{"formula": "Si(CH3)3/W(110) adsorption system", "xc": "r2SCAN+rVV10//rev-vdW-DF2", "remark": "the same calculation in rev-vdW-DF2 missed its lab check", "formation energy taking CH4(g), SiH4(g) and H2(g) as reference states [eV]": -0.77}
{"formula": "O-O dimer formed by self-trapped holes (peroxide, defect charge +2) in an amorphous oxide with cation ratio In:Ga:Zn = 2:3:1", "case": "EF at the conduction band minimum, pristine-film reference, on atoms within a few Å of an O site with states at the VBM (original first shell: 2 Zn at 1.92 and 1.94 Å, 1 In at 2.02 Å)", "xc": "HISS", "remark": "a learned potential made the glass; not checked against measurements, and a related check on crystals missed; one site in one model", "defect formation energy, q = +2 [eV]": 4.78}
{"formula": "Ni(111)-adsorbed SiH2OCH(CH2N(CH3)2)(CH3)", "xc": "RPBE//rev-vdW-DF2", "remark": "the same calculation in rev-vdW-DF2 missed its lab check", "ΔE_form against gas-phase CH4, NH3, H2O, SiH4 and H2 [eV]": 4.73}
{"formula": "CH3N(C)CHCH adsorbed on Al/Co-terminated CoAl(110)", "xc": "optB88-vdW//rev-vdW-DF2", "remark": "the same calculation in rev-vdW-DF2 missed its lab check; the program warned about an electronic state", "formation energy taking CH4(g), NH3(g) and H2(g) as reference states [eV]": 3.87}
{"formula": "CCCHCHCC/Mo(110) adsorption system", "xc": "RPBE//rev-vdW-DF2", "remark": "the same calculation in rev-vdW-DF2 missed its lab check", "formation energy referenced to gas-phase CH4 and H2 [eV]": 6.72}
{"formula": "Me-amd adsorbed on Si-terminated MnP-type RhSi(011) (axes b < a < c)", "case": "Me-amd: N,N'-dimethylacetamidinate", "xc": "optB88-vdW//rev-vdW-DF2", "remark": "the same calculation in rev-vdW-DF2 missed its lab check", "formation energy taking CH4(g), NH3(g) and H2(g) as reference states [eV]": 2.45}
{"formula": "SiH3SiH2SiH2(ads) on CoSi(100) with Co/Si termination", "xc": "optB88-vdW//rev-vdW-DF2", "remark": "the same calculation in rev-vdW-DF2 missed its lab check; an adsorbate has partly split; some starts fell apart, so it may be short-lived", "formation energy referenced to gas-phase SiH4 and H2 [eV]": -2.95}
{"formula": "hfac adsorbed on Cu(111)", "case": "hfac: hexafluoroacetylacetonate", "xc": "optB88-vdW//rev-vdW-DF2", "remark": "the same calculation in rev-vdW-DF2 missed its lab check", "formation energy with H2O(g), CH4(g), HF(g) and H2(g) as reference species [eV]": 8.94}
{"formula": "Mo(HN(CH3)2)(N(CH3)2)2N adsorbed on Mo/N-terminated β-Mo2N(001)", "xc": "optB88-vdW//rev-vdW-DF2", "remark": "the same calculation in rev-vdW-DF2 missed its lab check", "formation energy taking Mo(s), CH4(g), NH3(g) and H2(g) as the reference states [eV]": 1.84}
{"formula": "CH3CH(CH3)NCHCH(ads) on NiSi(111) with Ni/Si termination", "xc": "RPBE//rev-vdW-DF2", "remark": "the same calculation in rev-vdW-DF2 missed its lab check", "formation energy taking CH4(g), NH3(g) and H2(g) as reference states [eV]": 4.75}
{"formula": "interstitial N2 molecule in a-GaZnO with Ga:Zn = 1:5", "case": "void-adjacent site where it sits as molecular N2 in charge state 0, one N bonded to Zn at 2.43 Å and the other to no metal, EF at the CBM, relative to N2 gas", "xc": "DD-PBE0", "remark": "a learned potential made the glass; not checked against measurements; without dispersion; one site in one model", "defect formation energy, q = 0 [eV]": 1.41}
{"formula": "interstitial O2 molecule in a-GaZnO with Ga:Zn = 5:1", "case": "EF = E_CBM, with respect to O2(g), site bordering a void, geometry at charge 0: spin-triplet O2, both O atoms without metal bonds", "xc": "HSE06 (relaxed in HSE06)", "remark": "a learned potential made the glass; not checked against measurements, and a related check on crystals missed; without dispersion; one site in one model", "defect formation energy, q = 0 [eV]": 1.06, "defect formation energy, q = -1 [eV]": 0.07, "defect formation energy, q = -2 [eV]": -0.88}